DFT results

[r²SCAN+rVV10] a shorted capacitor of tetragonal (P4mm) PbZr0.5Ti0.5O3 (001) between Ir-ended IrAl(001) electrodes, 16 cation planes thick, ending in (Zr,Ti)O2 below and PbO above, ordered alloy, CsCl-type IrAl strained to fit the film, abrupt single-domain model, polarized away from the top interface (remark: not checked against measurements; the electrode is strained by up to 5.7%): out-of-plane strain at the film centre with respect to bulk constrained to the same in-plane lattice = -1.1 %
[r²SCAN+rVV10] wurtzite-phase Zn0.67Mg0.33O(0001) layer between two tantalum (110) contacts held at the same potential, 8 cation planes thick, ordered alloy with zigzag chains of the rarer cation, bcc Ta strained to fit the film, single domain (remark: not checked against measurements; an interface reacted): out-of-plane strain at the film centre with respect to bulk constrained to the same in-plane lattice = 0.0 %